Calculated properties

When O2 adsorbed on α-Al2O3(0001) fluorinated to 5.1 terminal (μ1) F and 5.1 bridging F per nm² (coverage 0.73 per nm², intact) is calculated with ωB97M-V//r2SCAN+rVV10 (remark: not checked against measurements), the adsorption energy (negative if bound) is -0.17 eV.
When C at the S position neighboring C at the S position (C_S–C_S) in 2H-WS2 (P63/mmc) (2H polytype, at the measured lattice, charge 0, D3h symmetry, local vibrational mode: the highest of 5, shared by the defect's C and C, 2-fold degenerate) is calculated with r2SCAN meta-GGA, the isotope shift of the harmonic wavenumber (¹³C in place of ¹²C at both of the defect's C) is -26.9 cm-1.
We ran r2SCAN+rVV10 on tetragonal (P42/nmc) HfO2 with N on 3.12% of the anion sites and H on 3.12% of the anion sites (stress-free, Hf32O60N2H2 cell) (remark: this method missed its lab check; linear only in small fields; functionals disagree widely) and found that its mean static permittivity (at fixed strain) is 82.3, its lowest principal static permittivity (at fixed strain) is 18.2, its middle principal static permittivity (at fixed strain) is 90.7 and its highest principal static permittivity (at fixed strain) is 137.8.
We ran r2SCAN ΔSCF on r2SCAN+rVV10 geometries on a surface N atom (bonded to 5 Ti, and to In of the adsorbate; 0.1 Å below the adsorbate-free surface's top heavy atom) beside the adsorbed product of the step InMe3 → InMe2* + Me* on clean (100) surface of TiN (coverage 0.86 per nm²) (remark: its lab check passed, but had no case like this; the product may have lower forms) and found that its core-level N 1s binding energy (from the Fermi level, calibrated to one measured line) is 396.88 eV, its core-level N 1s binding-energy shift (relative to the substrate's own line) is -0.34 eV, its initial-state part of the N 1s shift (relative to the substrate's own line) is -0.22 eV and its final-state (screening) part of the N 1s shift (relative to the substrate's own line) is -0.12 eV.
We ran PBEsol ΔSCF on r2SCAN+rVV10 geometries on a C atom (in C2H5Zn; bonded to 2 H, C and Zn) of reacted ZnEt2 (split into C2H5Zn (on Cu and O) and C2H5O (with O from the slab, with no bond to the surface)) on clean (111) surface of Cu2O (coverage 0.81 per nm²) (remark: not checked against measurements; another termination may be more stable; the surface is metastable, as it has a lower form; includes a rearrangement of the slab; other products may be lower) and found that its core-level C 1s binding-energy shift (relative to C bonded to 2 H, C and Zn in gaseous ZnEt2) is -0.26 eV.
We ran LC-ωPBE-D3(BJ)/SMD//B3LYP-D4 on the reaction of H3O⁺(aq) with the ScN model cluster ScF2(H2O)-NHSc(OH)2(H2O) that hydrolyzes the Sc–N bond (3 further explicit waters, etchant at 1 mol/L, hydrolysis) (remark: this method missed its lab check; the metal has fewer neighbors than in many solids, so may react far more easily than its film; the metal may hold too few waters; ωB97M-V's barriers on metals are below measured ones; forms with a further bridge, which can be much lower, were left out) and found that its Gibbs energy barrier at 25 °C (largest rise from the reactants or any minimum reached first) is 56.7 kJ/mol and its log10 of the Eyring rate per bond in s⁻¹ (25 °C, 1 mol/L of etchant) is 2.9.
When the band of the umbrella of CH3 bonded to Si (3 modes per cell) at the reacting site after the step O-H* + SiMe3(NMe2) → O-SiMe3* + HNMe2 on hydroxylated (001) surface of monoclinic ZrO2 with 7.5 bridging OH groups per nm² (1.1 nm² cell) is calculated with GGA-PBEsol (remark: such values missed their lab check in r2SCAN+rVV10; the product may have lower forms), the harmonic wavenumber (intensity-weighted mean) is 1198 cm-1.
We ran HSEsol on Lu at the Hf position neighboring Li at an interstitial site (Lu_Hf–Li_i) in monoclinic HfO2 (in its lowest form at each charge) (remark: the supercell may bias an open shell's anisotropy; not checked against measurements) and found that its slope of the formation energy with tensile biaxial strain in the (001) plane (charge +1, Fermi level at the valence band top) is -147 meV/% and its slope of the formation energy with tensile strain under uniaxial stress along [100] (charge +1, Fermi level at the valence band top) is -58 meV/%.
When the band of the O-H stretch of hydrogen-bonded OH bonded to Si (one mode per cell) at the reacting site before the step O-MoCl4* + N2H4 → O-MoCl3(NHNH2)* + HCl (earlier: MoCl5 binds at O-H and loses Cl as HCl) on hydroxylated α-cristobalite SiO2(101) (single silanols, 4.9 OH/nm²) (1.6 nm² cell) is calculated with r2SCAN+rVV10 (remark: such values missed their lab check in r2SCAN+rVV10), the harmonic wavenumber is 3635 cm-1 and the harmonic wavenumber with D in place of H is 2649 cm-1.
When atomic N adsorbed on stepped Rh(211) (the most weakly bound atom of an adsorbed layer of 5.6 N atoms/nm² (4 per cell), with the others left on the surface, most stable site) is calculated with rev-vdW-DF2 (remark: metastable, as a structure with two adatoms bonded lies lower), the largest displacement of a host atom (in the cell, from all its N atoms together) is 0.13 Å and the strain energy of the host lattice (in the cell, from all its N atoms together) is 0.46 eV.
We ran LAK on r2SCAN geometries on a Zn atom (bonded to 4 O; to 3 O without the defect; 2.73 Å from the defect) at interstitial H (charge -1; as a hydroxyl; nearest metals Ga at 2.3 Å, Zn at 2.3 Å, Zn at 2.6 Å, Zn at 2.7 Å and Zn at 2.8 Å) in amorphous indium gallium zinc oxide with an atomic ratio of In:Ga:Zn = 1:3:6 (remark: such values missed their lab check; a learned potential made the glass; metals trap two of the electrons, and in HSE06 such forms are almost never as stable as charge +1) and found that its quadrupole coupling C_Q of ⁶⁷Zn is -30.9 MHz.
When N at the O position neighboring a native Ga interstitial (N_O–Ga_i) in monoclinic Ga2O3 (charge +1, spin 1/2, on the O site with 3 Ga at a mean 1.87 Å, about Cs symmetry, nucleus: N with 4 Ga at 1.87 to 1.98 Å, part of the defect, 1.96 Å from the atom with the most spin) is calculated with PBEsol on HSE06 geometries (remark: this charge is never the stable one), the isotropic ¹⁴N hyperfine coupling a is 1.40 MHz, the axial ¹⁴N hyperfine coupling b (A∥ = a + 2b) is 0.18 MHz, the quadrupole coupling eQVzz/h of ¹⁴N is -1.25 MHz and the net spin on the atom (in its Voronoi cell) is 0.001 electrons.
We ran optB88-vdW//rev-vdW-DF2 on the TaF5* + H* → TaF4* + HF* step on Al-terminated Al3Ta(110) bearing a H precoverage of 17.2 atoms per nm² (1.4 nm² cell) (remark: the same calculation in rev-vdW-DF2 missed its lab check on clean surfaces' barriers; the barrier may be too high, as the path starts above the reactants' lowest state; the surface itself rearranges; the layer rearranges into a higher form than its reference, and a lower one may exist; the search may have missed a lower arrangement of the layer; may include a further rebuilding of the surface; only an estimate, as no saddle converged; it binds differently on the clean surface) and found that its energy of the transition state less that on the clean surface, both relative to the gas is 3.06 eV.
When vanadium at an interstitial site in bixbyite In2O3 (in the lowest form on its migration path) is calculated with r2SCAN meta-GGA (remark: energies and stresses disagree on it; not checked against measurements), the relaxation volume (charge +3, Fermi level at the valence band top) is 11.6 Å³ and the relaxation volume (charge +3, Fermi level at the conduction band bottom) is 27.8 Å³.
We ran transition-state theory on PBEsol with r2SCAN+rVV10's prefactor on a single O atom adsorbed on Ag(100) (remark: the same calculation in r2SCAN+rVV10 missed its lab check on barriers) and found that its rate per path of hopping in the easiest direction (25 °C) is 0.95 s⁻¹, its rate per path of hopping in the easiest direction (100 °C) is 330 s⁻¹, its rate per path of hopping in the easiest direction (250 °C) is 260000 s⁻¹ and its rate per path of hopping in the easiest direction (400 °C) is 1.1e+07 s⁻¹.
We ran PBE0-D3(BJ)//ωB97X-D3(BJ) on the product complex of the gas-phase protolysis Rh(C2H4)2(acac) + HI → Rh(C2H4)2I + Hacac (singlet; Hacac: acetylacetone (enol), acac: acetylacetonate) (remark: not checked against measurements) and found that its enthalpy at 298 K relative to the separated reactants is -71.6 kJ/mol.
We ran HSE06 hybrid DFT on N at the O position neighboring W at the Hf position (N_O–W_Hf) in ZrHfO4 (Pc) (polar orthorhombic phase, Hf and Zr in alternate (001) planes, charge -1, spin 1, on the O site with 2 Hf and 2 Zr at a mean 2.19 Å, about C1 symmetry, nucleus: Hf with 7 O at 2.05 to 2.27 Å, 3.53 Å from the atom with the most spin) (remark: hardly checked against measurements for such a metal; the isotropic part lacks core polarization) and found that its isotropic ¹⁷⁷Hf hyperfine coupling a is 4.76 MHz and its axial ¹⁷⁷Hf hyperfine coupling b (A∥ = a + 2b) is 0.29 MHz.
We ran rev-vdW-DF2 on Ru(CH3)Cp(CO)2 adsorbed on Ru(0001) precovered with 10.1 H per nm² (1.59 nm² cell) (remark: this method missed its lab check on clean surfaces; the search may have missed a lower arrangement of the layer) and found that its adsorption energy (negative if bound) is -2.50 eV.
We ran transition-state theory with Eckart tunneling on ωB97M-V//ωB97X-D3(BJ) (ωB97X-V for some structures) on the homogeneous gas reaction in which ReCl5 and SiH2I2 swap ligands to yield ReCl4I and SiH2ClI (remark: not checked against measurements; strong spin-orbit coupling is left out) and found that its log10 of the reaction probability per collision (100 °C, high-pressure limit) is -13.0, its log10 of the reaction probability per collision (200 °C, high-pressure limit) is -11.4, its log10 of the reaction probability per collision (300 °C, high-pressure limit) is -10.4 and its log10 of the reaction probability per collision (400 °C, high-pressure limit) is -9.7.
When the reaction Si-H* + BMe3 → Si-BMe2* + CH4 (ligand exchange on a hydrogen-ended surface) on H-terminated Si(100)-(2×1) with one H per dimer atom (1.18 nm² cell) is calculated with HSE06-D3(BJ)//r2SCAN+rVV10 with a CCSD(T) cluster correction (remark: not checked against measurements), the adsorption energy before reaction (negative if bound) is -0.34 eV, the reaction energy (from the separated reactants to the separated products) is -0.23 eV, the reaction energy (from the separated reactants to the adsorbed products, before desorption) is -0.38 eV and the desorption energy of the gaseous product is 0.15 eV.
We ran r2SCAN+rVV10//rev-vdW-DF2 on BH2OC(CF3)(CHC(CF3)(O))(ads) on Ir(100) (remark: the same calculation in rev-vdW-DF2 missed its lab check; a lower, chelated state may have been missed; some starts fell apart, so it may be short-lived) and found that its adsorption energy (negative if bound) is -2.46 eV and its formation energy (against BH3(g), H2O(g), CH4(g), HF(g) and H2(g)) is 6.52 eV.
When an O atom (bonded to 1 In and 3 Zn; 3.06 Å from the defect) at an O vacancy with one H 4.1 Å away (charge -1; as H on metal; the missing O was bonded to 1 In and 3 Zn; the metals nearest to the vacant site are In at 1.4 Å, Zn at 1.8 Å, Zn at 2.1 Å, Zn at 2.7 Å and Zn at 3.3 Å) in a-InZnO (In:Zn = 1:3) is calculated with HSE06 on r2SCAN geometries (remark: such values missed their lab check; a learned potential made the glass; it may ionize in a larger cell; metals trap two of the electrons, and in HSE06 such forms are almost never as stable as charge +1), the quadrupole coupling C_Q of ¹⁷O is -1.37 MHz.
We ran r2SCAN+rVV10//rev-vdW-DF2 on the decomposition of Si3H8* to SiH3SiHSiH3* + H* over Co/Si-terminated CoSi(100) in the presence of coadsorbed CH2CHCH2 (3.4 nm⁻²) (1.17 nm² cell) (remark: the same calculation in rev-vdW-DF2 missed its lab check on clean surfaces' barriers; the layer rearranges into a higher form than its reference, and a lower one may exist; it may split as it lands; the slab's lower magnetic state isn't used) and found that its activation barrier from the adsorbed reactant is 0.42 eV.
When Ga on Si's site next to interstitial H in 4H-SiC (P63mc) (on the quasi-cubic site of Si, net spin 1 μB at charge -1 and 0 μB at charge -2) is calculated with HSE06 hybrid DFT (remark: one charge is never the lowest (negative U); the pair isn't bound at some charges), the transition level above valence band (-1/-2) is 1.63 eV and the transition level below conduction band (-1/-2) is 1.51 eV.
When gaseous LuOCl (name: chlorooxolutetium) is calculated with binary-encounter-Bethe (BEB) theory on G0W0 levels//ωB97X-D3(BJ) (remark: not checked against measurements), the total electron-impact ionization cross section at 70 eV is 10.4 Å², the total electron-impact ionization cross section at 100 eV is 10.3 Å², the total electron-impact ionization cross section at 200 eV is 8.73 Å², the total electron-impact ionization cross section at 500 eV is 5.72 Å² and the total electron-impact ionization cross section at 1000 eV is 3.78 Å².
We ran HSE06 on r2SCAN geometries on a Zn atom (bonded to 4 O; 3.77 Å from the defect) at an O vacancy with one H 2.6 Å away (charge +1; as H on metal; the missing O was bonded to 1 In and 3 Zn; the metals nearest to the vacant site are Zn at 2.4 Å, Zn at 2.6 Å, Zn at 2.7 Å, In at 2.9 Å and Zn at 3.1 Å) in a-InZnO (In:Zn = 1:5) (remark: such values missed their lab check; a learned potential made the glass; includes a lasting rearrangement of the glass; the sign means little, as η is near 1) and found that its quadrupole coupling C_Q of ⁶⁷Zn is -17.2 MHz.
When ferroelectric orthorhombic HfO2 (space group Pca21) with 3.12% of the anion sites occupied by S (stress-free, Hf32O62S2 cell) is calculated with HSE06 hybrid DFT (remark: not checked against measurements), the theoretical band gap (counting any defect levels) is 4.16 eV.
When nitrogen trapped by the molybdenum vacancy in orthorhombic Mo2C (Pbcn) (N next to 5 Mo, host C displaced off the lattice sites, including the vacancy's formation, N taken from NH3 with release of H2, removed Mo referred to the pure element) is calculated with RPBE on rescaled r2SCAN geometries (remark: not checked against measurements), the solution energy (without zero-point energy) is 3.34 eV and the solution energy (with zero-point energy from r2SCAN) is 2.93 eV.
We ran r2SCAN+rVV10 on wurtzite AlN with Sr on 12.5% of the cation sites and Sn on 12.5% of the cation sites (stress-free, one quasi-random Al36Sr6Sn6N48 cell, uniform polarization reversal through the layered hexagonal structure) and found that its mean travel of the anions relative to the cations is 1.223 Å and its effective charge of an anion over its travel is -2.99 e.
When the reaction Ti(C6H6)2* → Ti(cyclo[CCHCHCHCHCH])(C6H6)* + H* on Si-terminated C54-TiSi2(111) precovered with 5.5 I per nm² (1.82 nm² cell) is calculated with harmonic transition-state theory on RPBE//rev-vdW-DF2 (remark: the barrier may be too low, as DFT didn't follow the whole path; any barrier to entering the layer is left out; may be too fast, as any rise to the separated fragments isn't counted), the log10 of the reaction probability per collision from the gas (300 °C, if the layer doesn't block it) is -22.8.
We ran HSE06 on r2SCAN geometries on a Ga atom (neighbours O at 1.92, 1.93, 2.01 and 2.09 Å; H at 1.55 Å; nearest metal Ga at 2.87 Å; 1.55 Å from the defect) at interstitial H (charge -1; as H on metal; nearest metals Ga at 1.6 Å, Ga at 2.3 Å, Ga at 2.6 Å, Ga at 3.0 Å and Ga at 3.2 Å) in a-GaZnO (Ga:Zn = 5:1) (remark: such values missed their lab check; a learned potential made the glass; usually not the lowest form at this charge) and found that its quadrupole coupling C_Q of ⁷¹Ga is -30.4 MHz and its field-gradient asymmetry η is 0.54.
We ran r2SCAN+rVV10 on the etch reaction NiF2(s) + CH3OH(g) → NiF(OCH3)(g) + HF(g) of NiF2 bulk (P42/mnm) and found that its overall reaction energy per atom removed is 3.57 eV.